{"formula": "LiCa3SbO6", "sg": "R-3c", "case": "point defect Ge_Sb, substitution level 1/4", "xc": "TPSS", "remark": "doubtful: it includes the strain energy of another functional's geometry", "substitutional energy [eV]": 1.34}
{"formula": "MgVI4", "sg": "P2/m", "xc": "rVV10", "ΔHf [eV atom⁻¹]": -1.10}
{"formula": "D019 Ti3In", "case": "point defect Nb_In, substitution level 1/6", "xc": "r2SCAN+SOC", "density of states N(E) averaged over approximately EF ± 0.4 eV [states/eV per atom]": 1.119}
{"formula": "RaSr2F6(100)", "sg": "I4/mmm", "case": "4.2 Å thick layer", "xc": "HSE12", "electron affinity (EA) [eV]": 0.83}
{"formula": "SrCuPtGe2(100)", "sg": "I-4m2", "case": "10.7 Å thick layer", "xc": "r2SCAN+SOC", "vacuum work function [eV]": 3.80}
{"formula": "Sr3Au4Cu2", "sg": "C2/m", "case": "(001) surface, 8.4 Å film", "xc": "optB88-vdW", "calculated band-gap energy [eV]": 0.00}
{"formula": "Ti2PtCuAl2(11-20)", "sg": "P-6m2", "case": "6.5 Å thick layer", "xc": "WC", "remark": "doubtful: it includes the strain energy of another functional's geometry", "surface energy γ [J m⁻²]": 1.96}
{"formula": "ThFe2Si2", "sg": "I4/mmm", "case": "(100) surface, 8.0 Å film", "xc": "PBEsol", "density of states N(E) averaged over approximately EF ± 0.2 eV [states/eV per atom]": 1.038}
{"formula": "Mg4La4N4S3O", "sg": "Cm", "xc": "vdW-DF2", "remark": "doubtful: it includes the strain energy of another functional's geometry", "excess enthalpy over a mechanical mixture of Pmc21 MgLaNO and Pmc21 MgLaNS [meV per atom]": 69.04}
{"formula": "antiperovskite Sr3NBi", "xc": "PBEsol", "longitudinal sound velocity vl (polycrystalline) [km s⁻¹]": 4.171, "transverse elastic wave velocity in the polycrystal [km s⁻¹]": 2.621, "ΘD (elastic) [K]": 283.6}
{"formula": "InGa2P2Sb", "sg": "Cm", "xc": "MACE-MPA-0 (machine-learned potential)", "Voigt–Reuss–Hill shear modulus [GPa]": 28.69, "Young's modulus E in the Hill approximation [GPa]": 74.18, "max. Γ phonon freq. (computed cell) [cm-1]": 325.8, "excess enthalpy over a mechanical mixture of Cm Ga3P2Sb and Cm In3P2Sb [meV per atom]": 14.84, "Poisson's ratio from the Hill-averaged bulk and shear moduli": 0.293, "HV (empirical estimate) [GPa]": 4.332}
{"formula": "ordered W0.5Mo0.5Rh", "sg": "Pmm2", "xc": "rMS-RPBEl", "density of states N(E) averaged over approximately EF ± 0.4 eV [states/eV per atom]": 0.759}
{"formula": "MgCd2Cl6", "sg": "C2/m", "case": "two-dimensional crystal, 2-layer slab", "xc": "LDA", "calculated band-gap energy [eV]": 3.73}
{"formula": "Bi2Sb2Se3Te3", "sg": "P2/m", "case": "two-dimensional crystal, thickness 1 layer", "xc": "SG4", "calculated direct band gap [eV]": 0.738}
{"formula": "La2FeSnO6", "sg": "R-3", "case": "point defect Y_La, substitution level 1/6", "xc": "PBEsol", "remark": "not the ground state", "substitutional energy [eV]": 0.15}
{"formula": "Ti4InSiC2", "sg": "P-6m2", "xc": "PBEsol", "bulk modulus K [GPa]": 156}